bixbyite indium oxide, rhenium on the indium site (Re_{In}), In site in a shell of 6 O, mean radius 2.18 Å, charge states +2 and +1 with net moments of 2 μB and 3 μB respectively, the +2 state being metastable by HSE06 hybrid DFT (remark: the host also self-traps holes; such values missed their lab check) -> PL FWHM (0 K, hole capture, initial charge +1) 0.48 eV
aqueous [Cd(C2H7NO)2(H2O)2]²⁺, octahedral, singlet, ligand bound by 2 alcohol OH and 2 amine N, protonated at coordinated alcohol O ×2; ligand, in any protonation state: ethanolamine by B3LYP-D4/C-PCM with 12 explicit outer waters -> mean coordination bond length ⟨Cd–N(amine)⟩ 2.267 Å, mean Cd–OH bond length to the ligand's alcohol group 2.497 Å, average Cd–O distance to the coordinated water molecules 2.401 Å, nHB donated to outer-shell waters 7, number of hydrogen bonds accepted from outer-sphere water molecules 4
amorphous Si3N4 surface terminated with 4.3 NH2 and 4.3 NH per nm², etch step (*N)Si(OH)3 + H2O(g) + H2O(g) → *NH + H2O(g) + Si(OH)4(g) (H2O breaking the last Si-N back bond, with a second H2O as the proton's relay; once the site has reacted with 2 H2O), Si site with initial Si-O bond lengths of 1.63, 1.64 and 1.64 Å and Si-N of 1.71 Å, cleavage of the 1.71 Å bond, 1.16 nm² surface cell by r²SCAN+rVV10 (remark: one patch of a glass that a learned potential made; one site of one small amorphous model; the surface is metastable, as it has a lower form) -> zero-point vibrational energy (ZPVE) correction to the barrier height from the adsorbed state -0.09 eV, zero-point vibrational energy (ZPVE) contribution to the transition state energy relative to isolated reactants 0.13 eV, change in zero-point energy on co-adsorption of the two molecules before they react 0.22 eV
rutile tin dioxide, iron on the tin site (Fe_{Sn}), ground-state configuration in each charge state by DD-r²SCAN (remark: not checked against measurements) -> relaxation volume in charge state 0 -5.0 Å³
zinc orthostannate (space group P4122, tetragonal), arsenic on the oxygen site (As_{O}), site 8d, coordination Zn ×3, Sn ×1, d_avg = 2.04 Å by HSE06 hybrid DFT (remark: a lower state may be missing; not checked against measurements) -> ZPL for capture of a valence-band hole (initial charge state -1) 2.91 eV, lattice relaxation energy for hole capture by the -1 charge state 0.78 eV, ⟨ħω⟩ (h⁺ capture, initial q = -1) 54 meV, lower-bound estimate of the Huang–Rhys parameter S for hole trapping in charge state -1 14.5, classical hole capture barrier (q = -1) 1.47 eV, Eem (radiative h⁺ capture, initial charge -1) 2.13 eV
the transition state of the gas-phase abstraction ScCp2Cl + SiH3 → ScCp2 + SiH3Cl, doublet path by ωB97X-D3(BJ) -> net unpaired spin population on the atoms from the first reactant 0.61
fluorinated α-Al2O3(0001) with 15.3×10¹⁴ F/cm², reaction Al* + 3 F* + 3 Hacnac(g) → Al vacancy + Al(acnac)3(g) + 3 HF(g) (acnac = 4-iminopent-2-en-2-olate) at a top Al atom (originally bonded to 3 O and 3 F), 1.37 nm^2 surface supercell by HSE06-D3(BJ)//r²SCAN+rVV10 (remark: r2SCAN+rVV10 missed its lab check on which materials etch) -> energy of the overall reaction per atom removed 4.15 eV
HfZrO4 (space group Pc), Ta on Hf's site, net spin 2 μB at charge -1 and 1 μB at charge -2 by DD-r²SCAN (remark: one charge is never the lowest (negative U); such values missed their lab check) -> lattice relaxation energy in charge state -1, starting from the relaxed structure of charge state -2 1.68 eV, Huang-Rhys parameter for charge state -1, from the relaxed geometry of charge state -2 66, effective mode energy in charge state -1, one-dimensional -1/-2 configuration coordinate 22 meV, effective mode energy in charge state -2, one-dimensional -1/-2 configuration coordinate 23 meV
monoclinic HfO2(001) on amorphous SiO2, Hf atom (bonded to 6 O at 2.03 to 2.15 Å; 2.3 Å from the defect's centre; 6.2 Å into the monoclinic HfO2 from the other interface) at an O vacancy (charge +2; 5.9 Å into the monoclinic HfO2 from the interface) in a stack by HSE06 ΔSCF (remark: atoms' shifts narrowly missed their lab check; one small model of the interface; the frozen core made Hf's shifts 21% too large in test molecules) -> Hf 4f core-level shift relative to the same atom in the defect-free structure 0.51 eV
clean CoSi2(111) surface with Si–Co–Si trilayer termination, Cl atom (bonded to Si of the surface) of reacted WOCl4 (split into Cl2OW (on Co and Si), Cl (on Si) and Cl (on Co and Si)), adsorbed at an areal density of 0.91/nm² by RPBE ΔSCF on r²SCAN+rVV10 geometries (remark: not checked against measurements; other products may be lower) -> ΔBE(Cl 2p3/2) vs. Cl bonded to W in WOCl4(g) (adsorbate-free surface work function Φ added) -1.77 eV
platinum dialuminide (space group Fm-3m, cubic), tin on the aluminum site (Sn_{Al}) by optB86b-vdW on r²SCAN geometries (remark: not checked against measurements) -> solution energy of Sn relative to bulk Sn and bulk Al 0.85 eV
In-Ga-Zn oxide (amorphous, 3:2:1 metal atomic ratio), O atom (bonded to 3 In; 3.15 Å from the defect) at interstitial H (charge -1; as H on metal; nearest metals In at 1.8 Å, In at 2.2 Å, Zn at 2.8 Å, In at 3.2 Å and Ga at 3.4 Å) by LAK on r²SCAN geometries (remark: such values missed their lab check; a learned potential made the glass; usually not the lowest form at this charge) -> ¹⁷O quadrupolar coupling constant C_Q 5.52 MHz
Ru(C2H5)Cl(CO)3* fragmentation step giving RuCl(CO)3* + C2H5* on a RuAl(110) slab with an Al/Ru mixed termination by harmonic transition-state theory on r²SCAN+rVV10//rev-vdW-DF2 (remark: the same calculation in rev-vdW-DF2 missed its lab check on barriers; a ligand is bound by another atom than usual; the slab's lower magnetic state isn't used) -> decadic logarithm of the forward rate coefficient in s⁻¹ at 200 °C -4.9, decadic logarithm of the forward rate coefficient in s⁻¹ at 300 °C -1.8, decadic logarithm of the forward rate coefficient in s⁻¹ at 400 °C 0.5
h-boron nitride, defect pair of carbon on the boron site and the hydrogen interstitial (C_{B}–H_{i}), at the measured lattice, charge +1, spin 1/2, about C3v symmetry, nucleus: N with 3 B at 1.43 to 1.46 Å, 3.23 Å from the atom with the most spin, mean of 3 alike by r²SCAN on HSE06 geometries (remark: this charge is never the stable one) -> ¹⁴N quadrupole coupling constant e²qQ/h -0.13 MHz, spin density integrated over the atom's Voronoi cell 0.034 electrons
In-Ga-Zn oxide (amorphous, 1:3:6 metal atomic ratio), Zn atom (with a share of the trapped electrons; neighbours O at 1.96, 2.07 and 2.26 Å; nearest metal Zn at 2.45 Å; 1.64 Å from the defect) at an O vacancy (charge 0; the missing O was bonded to 4 Zn; nearest metals Zn at 1.6 Å, Zn at 1.8 Å, Zn at 1.8 Å, Zn at 2.9 Å and Zn at 3.1 Å) by r2SCAN meta-GGA (remark: such values missed their lab check; a learned potential made the glass) -> ⁶⁷Zn NMR quadrupolar coupling parameter C_Q 21.5 MHz, EFG asymmetry parameter η 0.82
near-interface Si dangling bond (back bonds: 2 N, 1 O) in Si2N2O on Si(001), 3.4 Å into the amorphous Si2N2O from interface 2, total charge 0, reaction: Si• + HF → Si-F + H by r2SCAN meta-GGA (remark: one path at one site in one model; the released atom ends up bonded, not free; an end point may not be fully relaxed; more than one step, with one saddle converged; not checked against measurements) -> energy at the top of the minimum-energy path relative to the unreacted neutral dangling bond and isolated HF 1.06 eV
In-Ga-Zn oxide (amorphous, 1:4:1 metal atomic ratio), H on metal at an O vacancy holding two H (charge +2) by r2SCAN meta-GGA (remark: such values missed their lab check, which had only other elements; a learned potential made the glass; some sites aren't minima in HSE06; some sites include a lasting rearrangement of the glass) -> mean magnitude of the ²H quadrupolar coupling constant C_Q over 9 sites 0.071 MHz, lowest absolute value of C_Q(²H) across 9 sites 0.041 MHz, maximum magnitude of the ²H quadrupolar coupling constant C_Q over 9 sites 0.100 MHz, variability (1 SD) in the magnitude of the ²H QCC (C_Q) across 9 sites 0.018 MHz, mean absolute value of C_Q(H-2) over the 3 sites bonded to 1 Ga 0.075 MHz, mean absolute value of C_Q(H-2) over the 3 sites bonded to 2 Ga 0.088 MHz
thermal ALD of HfSi on Si-terminated HfSi(210) (axes b < c < a) from Hf(CH3)2Cp2, then SiH4, then H2, doses: 10 Pa for 2 s then 100 Pa for 10 s then 100 Pa for 10 s, with 5 s purges by a mean-field microkinetic model on rev-vdW-DF2 (worse than guessing on published processes) (remark: this model missed its lab check; the model has no sink for the precursor's carbon, so any that stays limits growth; no growth of HfSi, with solid SiC favoured; that may be false, as this functional puts deposition too far uphill) -> net growth per cycle (GPC) of Hf at 100 °C 0.00 atoms/nm², net growth per cycle (GPC) of Si at 100 °C 0.00 atoms/nm², net growth per cycle (GPC) of Hf at 200 °C 0.00 atoms/nm², net growth per cycle (GPC) of Si at 200 °C 0.00 atoms/nm², net growth per cycle (GPC) of Hf at 300 °C 0.00 atoms/nm², net growth per cycle (GPC) of Si at 300 °C 0.00 atoms/nm²
reaction Co(Me-amd)2* → Co(Me-amd)* + Me-amd* on Co/Si-terminated CoSi(100) precovered with 2.6 N(CH3)2 per nm², 1.56 nm² cell, Me-amd: N,N'-dimethylacetamidinate by RPBE//rev-vdW-DF2 (remark: a lower path may have been missed; DFT didn't follow the whole path; the reactant is unbound in this method, so this means little) -> activation barrier relative to the adsorbed reactant 0.57 eV
[Pd(SO4)(OH)(H2O)2]− in water, square planar, singlet, ligand bound by 1 sulfuryl O; ligand, in any protonation state: sulfate by ωB97M-V/SMD//B3LYP-D4 with no outer waters -> Wiberg bond order from Pd to the ligand's sulphuryl O 0.38, Pd-OH bond order (Wiberg) 0.54, Wiberg bond index for Pd–O(aqua) 0.25
am-InGaZnO4, O atom (bonded to 3 In and 1 Zn; 3.20 Å from the defect) at an O vacancy with one H 4.2 Å away (charge -1; as H on metal; the missing O was bonded to 2 In, 1 Ga and 1 Zn; the metals nearest to the vacant site are In at 1.6 Å, In at 2.0 Å, Zn at 2.2 Å, Ga at 3.3 Å and Ga at 3.4 Å) by HSE06 on r²SCAN geometries (remark: such values missed their lab check; a learned potential made the glass; metals trap two of the electrons, and in HSE06 such forms are almost never as stable as charge +1) -> ¹⁷O quadrupolar coupling constant C_Q 1.49 MHz
SiC (space group F-43m), P on C's site at the Si core of the 90° Shockley partial, Burgers vector 1/6⟨112⟩, line along ⟨110⟩, glide plane (111), core structure: glide set, with the double-period reconstruction, one defect per 12.3 Å of line by r2SCAN meta-GGA -> nearest-neighbor distance of P at the dislocation core, charge state +1 2.18 Å, net atomic charge of P at the dislocation core from Löwdin population analysis, charge state +1 -0.15 e, distance of the lowest-energy site from the dislocation core centre, charge state +1 3.1 Å, percentage excess in Voronoi volume, in the pristine core, at its preferred site in charge state +1 11.9 %
single N atom inserted into amorphous Ti35Al15N50, mean of the model structures by r²SCAN on a learned potential's geometries (remark: a learned potential made the glass; too high, as those sites weren't relaxed in DFT) -> median ΔE of the other sites relative to the lowest-energy site 3.65 eV
gas-phase dissociative electron attachment e⁻ + Hf(NHtBu)(OMe)3 → Hf(OMe)3⁻ + NHtBu by r²SCAN-D4//ωB97X-D3(BJ) (remark: not checked against measurements) -> thermochemical threshold at 0 K 3.84 eV